First-principles data

Task: estimate the PET-OMAD-S (machine-learned potential) result for tetragonal Ta4Pt [I4/m, No. 87].
Answer: elastic constant C44 82.68 GPa, Poisson's ratio (Hill average) 0.359, longitudinal speed of sound in a polycrystal 4.061 km/s, transverse speed of sound in a polycrystal 1.905 km/s and elastic Debye temperature 248.0 K